Calculated properties

[PBEsol+U+SOC] Eu2BiSb2 (Immm): DOS within ~0.2 eV of EF = 0.433 states/eV per atom, maximum local spin moment = 6.697 μB, largest single-atom μ_orb (magnitude) = 0.038 μB
[hybrid DFT (HSE06)] HfIrAu (Cmcm): DOS within ~0.2 eV of EF = 0.408 states/eV per atom
[MS2] Ti5TaSb2 (P-4m2), +2% uniaxial strain along [001] (remark: doubtful: the average over energy may be far from the value at the Fermi level itself, and can even change the other way): DOS within ~0.2 eV of EF = 1.521 states/eV per atom
[r2SCAN+rVV10] Ni2AgAl4 (R3m): DOS within ~0.2 eV of EF = 0.407 states/eV per atom
[rSCAN] Ti3Sn (Pm-3m), on the lattice of Sc3Sn: DOS within ~0.2 eV of EF = 0.896 states/eV per atom, mean Fermi velocity ⟨vF⟩ = 2.831 10⁵ m/s, spin polarisation near the Fermi level = -13.84 %, maximum local spin moment = 1.046 μB
[DFT (r2SCAN)] MgZn2 (C2/c): DOS within ~0.2 eV of EF = 0.245 states/eV per atom
[DFT (LDA)] ordered PtCoGe0.5Si1.5 (Pm): DOS within ~0.2 eV of EF = 0.238 states/eV per atom
[PBEsol+SOC] TaAsSe (P4/nmm), on the lattice of UAsSe: DOS within ~0.2 eV of EF = 0.744 states/eV per atom
[hybrid DFT (HSE06)] YScNb3C4 (Cm), +2.4% biaxial strain in the (001) plane, other dimensions held: DOS within ~0.2 eV of EF = 0.272 states/eV per atom, ΔE vs. the undeformed cell = 23.33 meV/atom, mean in-plane stress (negative in compression) = 10.98 GPa
[DFT (r2SCAN)] La2Pd3Au4 (Fmmm): DOS within ~0.2 eV of EF = 0.388 states/eV per atom
[DFT-PBEsol] AuAg2Te2 (C2/m), +2.4% biaxial strain in the (010) plane, other dimensions held: DOS within ~0.2 eV of EF = 0.290 states/eV per atom, ΔE vs. the undeformed cell = 4.020 meV/atom, mean in-plane stress (negative in compression) = 1.161 GPa
[hybrid DFT (HSE06)] MoNi2Ga (P4/mmm): DOS within ~0.2 eV of EF = 0.525 states/eV per atom, mean Fermi velocity ⟨vF⟩ = 5.958 10⁵ m/s
[DFT-PBEsol] Ti5Ni4Pt (P4/mmm): DOS within ~0.2 eV of EF = 1.252 states/eV per atom
[HSEsol] L12 FePd3, at 7.5 GPa: DOS within ~0.2 eV of EF = 0.309 states/eV per atom, spin polarisation near the Fermi level = -51.23 %, maximum local spin moment = 3.787 μB [experiment: FePd3 (Cu3Au type, Pm-3m) at ambient pressure: ordered moment 2.86 μB (for Fe)]
[MS-B86bl] PdCo3GeSi3 (R3): DOS within ~0.2 eV of EF = 0.433 states/eV per atom
[WC] Ag3In2 (P-3m1): DOS within ~0.2 eV of EF = 0.261 states/eV per atom